RS-DDH predicts that Sr2OPo in P4/nmm, No. 129 has a calculated Eg of 2.82 eV.
GGA-PBEsol predicts that Hf6TiMnPd4 in I4mm, No. 107 (strained +3% in shear between [110] and [001]) (remark: not the ground state) has a nearest-neighbor distance averaged over all atoms of 2.737 Å, a minimum first-shell distance around Ti of 2.630 Å and a maximum first-shell bond length around titanium of 3.386 Å.
PET-OMat-S (machine-learned potential) predicts that YPt2Sb in P6_3/mmc, No. 194 has an average volume per atom of 20.6 Å^3/atom.
PBEsol+DMFT gives VPt2S6 in P-3m1, No. 164 a calculated Eg of 0.00 eV.